Q: What does PET-OMat-S (machine-learned potential) give for BeLiN (P2_1/c, monoclinic)?
A: The formation energy is -0.93 eV/atom.

Q: What does rVV10 give for a free-standing 2D crystal of Se10Sn2TaTi2 (C2/m, monoclinic) (1-layer-thick film)?
A: The formation energy is -0.57 eV/atom.

Task: estimate the HSE result for Ba2MnOS5U (I4mm, tetragonal) (remark: doubtful: it includes the strain energy of another functional's geometry).
Answer: formation energy -1.96 eV/atom

Q: What does rVV10 give for ordered Cd0.75Hg0.25S0.5Se0.25Te0.25 (Amm2, orthorhombic) (remark: doubtful: it includes the strain energy of another functional's geometry)?
A: The formation energy is -0.44 eV/atom.

Q: What does WC give for BeCd4S3Se2 (C2, monoclinic) (remark: doubtful: it includes the strain energy of another functional's geometry)?
A: The formation energy is -0.66 eV/atom.

Q: What does MACE-MPA-0 (machine-learned potential) give for Fe2Mn2Pd3 (Imm2, orthorhombic)?
A: The formation energy is 0.02 eV/atom.

Q: What does MACE-MPA-0 (machine-learned potential) give for ScAlO3 (P21/m)?
A: The formation energy is -3.44 eV/atom.

Task: estimate the PET-OMat-S (machine-learned potential) result for HfZr4Zn (P4/mmm).
Answer: formation energy -0.07 eV/atom

Task: estimate the MACE-MPA-0 (machine-learned potential) result for Ag4Bi4Ca3Pb (Cm, monoclinic).
Answer: formation energy -0.41 eV/atom

Task: estimate the PBEsol+D3(BJ) result for Sn3S4Se2 (C2/m) (remark: doubtful: it includes the strain energy of another functional's geometry).
Answer: formation energy -0.51 eV/atom

Q: What does HSE give for ordered Y3Au2Al0.5Ga0.5 (I4/mmm, tetragonal)?
A: The formation energy is -0.80 eV/atom.

Task: estimate the HSE result for AlTi3V2 (Cmmm, orthorhombic) (remark: doubtful: it relaxed to a cell whose proportions differ from the given one's by over 8%).
Answer: formation energy -0.08 eV/atom

Task: estimate the GGA-PBEsol result for BNU (Cmcm, orthorhombic).
Answer: formation energy -1.13 eV/atom

Q: What does r²SCAN give for B4Co6MnNi (Amm2, orthorhombic)?
A: The formation energy is -0.23 eV/atom.

Task: estimate the MS-PBEl result for Ag4CuIn (Amm2) (remark: doubtful: it includes the strain energy of another functional's geometry).
Answer: formation energy 0.04 eV/atom

Task: estimate the GGA-PBEsol result for AsCaO8PSr2 (R3m, rhombohedral).
Answer: formation energy -2.66 eV/atom

Task: estimate the MACE-MPA-0 (machine-learned potential) result for ordered PbS0.2Se0.4Te0.4 (Imm2, orthorhombic).
Answer: formation energy -0.49 eV/atom

Q: What does HSE give for RuNi2Cu (P-6m2) (remark: doubtful: it includes the strain energy of another functional's geometry)?
A: The formation energy is 0.23 eV/atom.

Q: What does AM05 give for scheelite-type O4VY (I4_1/a, tetragonal) (remark: doubtful: it includes the strain energy of another functional's geometry)?
A: The formation energy is -3.06 eV/atom.

Q: What does PET-OMat-S (machine-learned potential) give for Ge2IrTi2 (P4/mnc, tetragonal)?
A: The formation energy is -0.62 eV/atom.

Q: What does r²SCAN give for Au2PtY (I4/mmm, tetragonal)?
A: The formation energy is -0.84 eV/atom.

Q: What does PET-OMAD-S (machine-learned potential) give for BrCl3CsGeRb (Amm2, orthorhombic)?
A: The formation energy is -1.52 eV/atom.

Q: What does rVV10 give for a free-standing 2D crystal of ordered W0.75Mo0.25STe (Cm, monoclinic) (1-layer-thick film)?
A: The formation energy is -0.36 eV/atom.

Q: What does WC give for a sheet of Nb2MoS6 (remark: doubtful: it includes the strain energy of another functional's geometry)?
A: The formation energy is -1.05 eV/atom.

Q: What does HSE give for Cd4HgSSe4 (Imm2)?
A: The formation energy is -0.67 eV/atom.

Q: What does MACE-MPA-0 (machine-learned potential) give for PtV7 (I4/mmm, tetragonal)?
A: The formation energy is -0.21 eV/atom.

Task: estimate the r²SCAN result for As3Ga6PSb2 (P1, triclinic).
Answer: formation energy -0.37 eV/atom

Task: estimate the LDA result for FeNiZn2 (P4/mmm) (remark: doubtful: it includes the strain energy of another functional's geometry).
Answer: formation energy -0.12 eV/atom

Task: estimate the GGA-PBEsol result for ordered Hf0.5Zr2.5C2 (C2/m, monoclinic).
Answer: formation energy -0.79 eV/atom

Q: What does r²SCAN give for SrRuSb2 (P4/nmm)?
A: The formation energy is -0.63 eV/atom.

Q: What does PET-OMAD-S (machine-learned potential) give for AsLa8P3Se4 (C2, monoclinic)?
A: The formation energy is -1.72 eV/atom.

Task: estimate the PBEsol+D3(BJ) result for In3AlAs4 (Amm2) (remark: doubtful: it includes the strain energy of another functional's geometry).
Answer: formation energy -0.16 eV/atom